Calculated properties

## copper monotelluride (001) covered by TaNi$_3$(001)
r²SCAN+rVV10 results
work of separation: 1.44 J/m²
shortest distance across: 2.44 Å
contact potential: 0.274 eV

## strontium sulfide (100) covered by magnesium germanium arsenide (001)
r²SCAN+rVV10 results
work of separation: 0.790 J/m²
shortest distance across: 2.32 Å
interface dipole: 2.59 eV

## P63/mmc Mg(10-11) on P4/mbm Mo3B2(100), fit 2
r²SCAN+rVV10 results
work of separation: 2.78 J/m²
shortest distance across: 2.30 Å
contact potential: -0.724 eV

## cubic tantalum nitride (100) covered by AuSn(10$\bar{1}$1)
r²SCAN+rVV10 results
work of separation: 1.77 J/m²
shortest distance across: 2.88 Å
contact potential: 1.25 eV

## hexagonal silicon nitride (0001) covered by lithium arsenide (0001), coincidence cell 2
r²SCAN+rVV10 results
work of separation: 2.52 J/m²
shortest distance across: 1.85 Å
interface dipole: -2.75 eV

## YPd$_3$(111) covered by lithium(111), coincidence cell 2
r²SCAN+rVV10 results
work of separation: 2.04 J/m²
shortest distance across: 2.46 Å
contact potential: -1.22 eV

## cadmium diphosphide (100) covered by tantalum hemicarbide (0001)
r²SCAN+rVV10 results
remark: this method failed a lab check: work of separation
work of separation: 2.49 J/m²

## InGaAs$_2$(001) [zincblende (100)] covered by lead sulfide (100)
r²SCAN+rVV10 results
work of separation: 0.765 J/m²
shortest distance across: 2.79 Å
interface dipole: -0.358 eV

## molybdenum diselenide (0001) covered by potassium zinc fluoride (100)
r²SCAN+rVV10 results
work of separation: 0.452 J/m²
shortest distance across: 2.85 Å
interface dipole: 0.458 eV

## P-4m2 InGaP2(112) [zincblende (110)] on I-42d CuGaSe2(110), fit 2
r²SCAN+rVV10 results
work of separation: 1.47 J/m²
shortest distance across: 2.21 Å
interface dipole: -0.137 eV

## ditungsten carbide (010) covered by niobium-germanium(110)
r²SCAN+rVV10 results
work of separation: 5.77 J/m²
shortest distance across: 2.09 Å
contact potential: -1.03 eV

## magnesium oxide (100) covered by copper gallium sulfide (110)
r²SCAN+rVV10 results
work of separation: 0.427 J/m²
shortest distance across: 1.92 Å
interface dipole: 1.24 eV

## tantalum oxynitride (100) covered by Ge$_4$As$_2$Te$_7$(0001)
r²SCAN+rVV10 results
work of separation: 0.324 J/m²
shortest distance across: 2.97 Å
interface dipole: -0.584 eV

## zirconium diselenide (0001) covered by nickel monoaluminide (110)
r²SCAN+rVV10 results
remark: this method failed a lab check: work of separation
work of separation: 0.476 J/m²

## cesium chloride (110) covered by InGaP$_2$(100) [zincblende (110)]
r²SCAN+rVV10 results
work of separation: 0.431 J/m²
shortest distance across: 3.03 Å
interface dipole: 2.15 eV

## P6/mmm LaGa2(0001) on P63/mcm Ti5Si3(0001)
r²SCAN+rVV10 results
work of separation: 3.36 J/m²
shortest distance across: 2.56 Å
contact potential: 1.42 eV

## P4/mmm MnPt(110) on I41/amd TiO2(112)
r²SCAN+rVV10 results
remark: this method failed a lab check: work of separation
work of separation: 1.43 J/m²

## bcc tungsten(110) covered by Ti$_2$GaC(10$\bar{1}$0), coincidence cell 2
r²SCAN+rVV10 results
work of separation: 3.33 J/m²
shortest distance across: 2.37 Å
contact potential: -1.04 eV

## R-3m Ge4As2Te7(0001) on Fm-3m Rb2Te(111)
r²SCAN+rVV10 results
work of separation: 0.211 J/m²
shortest distance across: 3.57 Å
interface dipole: 1.02 eV

## P63/mmc BaAgSb(0001) on P63/mmc MoSe2(0001)
r²SCAN+rVV10 results
work of separation: 0.478 J/m²
shortest distance across: 3.25 Å
interface dipole: -2.52 eV

## hexagonal silicon nitride (10$\bar{1}$0) covered by magnesium(0001)
r²SCAN+rVV10 results
remark: this method failed a lab check: work of separation
work of separation: 2.24 J/m²

## cesium zirconium chloride (100) covered by hafnium oxide (001) [Pbca], coincidence cell 2
r²SCAN+rVV10 results
work of separation: 0.190 J/m²
shortest distance across: 3.07 Å
interface dipole: 0.510 eV

## tetragonal barium titanate (110) covered by strontium titanate (110), coincidence cell 2
r²SCAN+rVV10 results
work of separation: 2.92 J/m²
shortest distance across: 1.94 Å
interface dipole: 0.115 eV

## Ga-terminated Ti$_2$GaC(0001) (211 MAX structure)–tantalum(110) interface
r²SCAN+rVV10 results
work of separation: 4.28 J/m²
work of adhesion (at most twice the metal's surface energy): 4.28 J/m²
contact angle: 60.2 degrees
spacing: 2.22 Å

## trigonal silicon nitride (10$\bar{1}$0) covered by Bi$_2$TeO$_6$(010)
r²SCAN+rVV10 results
work of separation: 3.81 J/m²
shortest distance across: 1.62 Å
interface dipole: -0.860 eV

## beryllium selenide (110) covered by RbAgO(101), coincidence cell 2
r²SCAN+rVV10 results
work of separation: 0.577 J/m²
shortest distance across: 1.48 Å
interface dipole: -1.92 eV

## Pmn21 Cu3PSe4(110) on P4/mmm K2PdCl4(111)
r²SCAN+rVV10 results
work of separation: 0.231 J/m²
shortest distance across: 2.34 Å
interface dipole: 0.0610 eV

## magnesium hydride (100) covered by strontium orthovanadate (01$\bar{1}$2)
r²SCAN+rVV10 results
work of separation: 1.23 J/m²
shortest distance across: 1.99 Å
interface dipole: -1.40 eV

## Fm-3m LiCl(100) on Fm-3m Li2S(111)
r²SCAN+rVV10 results
work of separation: 0.374 J/m²
shortest distance across: 2.44 Å
interface dipole: 0.504 eV

## cubic hafnium oxide (111) covered by rhombohedral molybdenum disulfide (0001)
r²SCAN+rVV10 results
work of separation: 0.365 J/m²
shortest distance across: 3.10 Å
interface dipole: -0.0480 eV

## vanadium pentoxide (001) covered by AuSn(10$\bar{1}$1)
r²SCAN+rVV10 results
remark: this method failed a lab check: work of separation
work of separation: 0.807 J/m²

## YPd$_3$(100) covered by ditantalum silicide (101), coincidence cell 2
r²SCAN+rVV10 results
work of separation: 4.27 J/m²
shortest distance across: 2.31 Å
contact potential: -0.685 eV